With SevenNet-l3i5 (machine-learned potential), we obtain for Zn2SnGeO6 in R3 (-1.5% equibiaxial strain in (0001)) an energy relative to the unstrained cell of 5.731 meV/atom and a mean in-plane stress, positive in tension of -5.720 GPa.
With DFT (LDA), we obtain for In2AlAsSb2 in P3m1 (+1% equibiaxial strain in (0001)) an energy relative to the unstrained cell of 2.051 meV/atom and a mean in-plane stress, positive in tension of 1.082 GPa.
With PET-OMAD-S+D3(BJ) (machine-learned potential), we obtain for InGa3TeSe3 in P3m1 (-2.4% equibiaxial strain in (0001)) an energy relative to the unstrained cell of 9.535 meV/atom and a mean in-plane stress, positive in tension of -2.643 GPa.
With DFT-PBE, we obtain for ScInN2 in R-3m (+2.4% uniaxial strain along [1-100]) an energy relative to the unstrained cell of 6.072 meV/atom and a uniaxial stress, positive in tension of 6.569 GPa.
Calculations on SrAgAs in P63/mmc (ε = +2.4% along [1-100], all other strain components zero) with DFT (LDA) yield an energy relative to the unstrained cell of 5.333 meV/atom and a uniaxial stress, positive in tension of 3.278 GPa.
Calculations on rhombohedral Sb in R-3m (-2.25% uniaxial strain along [1-100]) with DFT-r2SCAN yield an energy relative to the unstrained cell of 3.342 meV/atom and a uniaxial stress, positive in tension of -1.421 GPa.
Calculations on cubic K2SiF6 (+2% equibiaxial strain in (001)) with PET-OMat-S (machine-learned potential) yield an energy relative to the unstrained cell of 1.221 meV/atom and a mean in-plane stress, positive in tension of 0.602 GPa.
With DFT-PBEsol, we obtain for ordered In0.75Al0.25Sb in R3m (+1.5% equibiaxial strain in (0001)) an energy relative to the unstrained cell of 4.217 meV/atom and a mean in-plane stress, positive in tension of 1.325 GPa.
Calculations on Te in Pm-3m (+2% (001) biaxial strain, out-of-plane dimension fixed) with rSCAN (remark: doubtful) yield an energy relative to the unstrained cell of 9.341 meV/atom.
Calculations on WOSe in P-6m2 (uniaxially strained by -1.5% along [0001]) with rev-vdW-DF2 yield an energy relative to the unstrained cell of 0.728 meV/atom and a uniaxial stress, positive in tension of -0.801 GPa.
Calculations on AgI in F-43m (+1.5% equibiaxial strain in (001)) with DFT-PBE yield an energy relative to the unstrained cell of 0.856 meV/atom and a mean in-plane stress, positive in tension of 0.253 GPa.
Calculations on BN in Fmm2 (+1.5% biaxial strain in the (010) plane, other dimensions held) with DFT (LDA) yield an energy relative to the unstrained cell of 13.18 meV/atom and a mean in-plane stress, positive in tension of 15.39 GPa.
With SevenNet-l3i5 (machine-learned potential), we obtain for ScAlSi2O7 in C2 (+1.5% equibiaxial strain in (100)) an energy relative to the unstrained cell of 3.648 meV/atom and a mean in-plane stress, positive in tension of 3.614 GPa.
With PET-OMAD-S (machine-learned potential), we obtain for TaW3N4 in Amm2 (+2% equibiaxial strain in (001)) an energy relative to the unstrained cell of 15.91 meV/atom and a mean in-plane stress, positive in tension of 12.54 GPa.
Calculations on Ge2Si in P3m1 (+1.5% biaxial strain in the (0001) plane) with rev-vdW-DF2 yield an energy relative to the unstrained cell of 5.173 meV/atom and a mean in-plane stress, positive in tension of 2.368 GPa.
With DFT-r2SCAN, we obtain for delafossite CuTaN2 (+2.4% (0001) biaxial strain, out-of-plane dimension fixed) an energy relative to the unstrained cell of 20.04 meV/atom and a mean in-plane stress, positive in tension of 10.56 GPa.
Calculations on alpha-Si3N4 (ε = -3% along [1-100], all other strain components zero) with DFT-r2SCAN yield an energy relative to the unstrained cell of 13.17 meV/atom and a uniaxial stress, positive in tension of -13.47 GPa.
Calculations on PbCdSnTe3 in Cm (+4.5% uniaxial strain along [100], other dimensions held) with PET-OMat-S (machine-learned potential) yield an energy relative to the unstrained cell of 4.288 meV/atom and a uniaxial stress, positive in tension of 0.890 GPa.
Calculations on MnFe2 in C2/m (uniaxially strained by -2.25% along [100]) with MEAM (force field) (remark: doubtful) yield an energy relative to the unstrained cell of 2.006 meV/atom and a uniaxial stress, positive in tension of -2.017 GPa.
With PET-OMAD-S (machine-learned potential), we obtain for ZrSi2N4 in Pm (uniaxially strained by +1% along [100]) an energy relative to the unstrained cell of 0.468 meV/atom and a uniaxial stress, positive in tension of 1.191 GPa.
Calculations on MgSeO4 in Cmcm (+1.5% equibiaxial strain in (001)) with DFT-PBE yield an energy relative to the unstrained cell of 2.639 meV/atom and a mean in-plane stress, positive in tension of 2.394 GPa.
Calculations on BaSrHf2O6 in P4/mmm (-1.5% (001) biaxial strain, out-of-plane dimension fixed) with PET-OMAD-S (machine-learned potential) yield an energy relative to the unstrained cell of 8.644 meV/atom and a mean in-plane stress, positive in tension of -6.852 GPa.
With GFN1-xTB (tight binding), we obtain for 4H-Ge (+4.5% equibiaxial strain in (0001)) an energy relative to the unstrained cell of 36.48 meV/atom and a mean in-plane stress, positive in tension of 4.827 GPa.
Calculations on WMoCuAl5 in P4/mmm (+1.6% (001) biaxial strain, out-of-plane dimension fixed) with DFT (LDA) yield an energy relative to the unstrained cell of 9.408 meV/atom and a mean in-plane stress, positive in tension of 6.339 GPa.
Calculations on alpha-GeTe (uniaxially strained by +0.5% along [11-20]) with DFT (LDA) yield an energy relative to the unstrained cell of 0.159 meV/atom and a uniaxial stress, positive in tension of 0.397 GPa.
With DFT-PBE, we obtain for α-NaOH in Cmcm (-1.5% uniaxial strain along [100]) an energy relative to the unstrained cell of 0.577 meV/atom and a uniaxial stress, positive in tension of -1.124 GPa.
With PBEsol+D3(BJ), we obtain for RbBr in Pm-3m (+2% biaxial strain in the (001) plane, other dimensions held) an energy relative to the unstrained cell of 3.722 meV/atom and a mean in-plane stress, positive in tension of 0.954 GPa.
With MACE-MPA-0 (machine-learned potential), we obtain for Ba2SrTi3O9 in Pmm2 (ε = +2% along [010], all other strain components zero) an energy relative to the unstrained cell of 4.102 meV/atom and a uniaxial stress, positive in tension of 4.866 GPa.
Calculations on Ba2ZrTiO6 in P4/mmm (uniaxially strained by +2.4% along [001]) with rigid-ion Morse (force field) yield an energy relative to the unstrained cell of 5.676 meV/atom and a uniaxial stress, positive in tension of 5.287 GPa.
With PET-OMat-S (machine-learned potential), we obtain for SnSi4Ge5 in I-4 (-1.6% uniaxial strain along [001]) an energy relative to the unstrained cell of 1.662 meV/atom and a uniaxial stress, positive in tension of -1.392 GPa.
Calculations on ordered TiSi0.5Ge0.5 in P2/m (+1.5% equibiaxial strain in (001)) with PET-OMAD-S (machine-learned potential) yield an energy relative to the unstrained cell of 4.594 meV/atom and a mean in-plane stress, positive in tension of 3.239 GPa.
With MACE-MPA-0 (machine-learned potential), we obtain for a free-standing 2D crystal of MnBr2 (+0.5% in-plane biaxial strain) an energy relative to the unstrained cell of 0.303 meV/atom and a mean in-plane stress, positive in tension of 0.219 N/m.